First-principles data

formula & space group & system & method & remark & energy relative to the R-3m order with 40% unlike pairs [meV/atom] \\
\hline
rhombohedral Ca$_4$As$_2$ClI & R$\bar{3}$m & R$\bar{3}$m configuration, 20% heteroatomic pairs & MACE-MPA-0 (machine-learned potential) & - & 169.5 \\
rhombohedral strontium bismuth sulfide SrBi$_2$S$_4$ & R3m & R3m configuration, 20% heteroatomic pairs & PET-OMat-S (machine-learned potential) & doubtful: it includes the strain energy of another functional's geometry & 183.7 \\
rhombohedral SiSb$_2$Te$_4$ & R3m & R3m configuration, 30% heteroatomic pairs & SCAN+rVV10 & doubtful: it includes the strain energy of another functional's geometry & -4.143 \\
rhombohedral Ca$_4$As$_2$HBr & R3m & R3m configuration, 20% heteroatomic pairs & PBEsol & - & 120.0 \\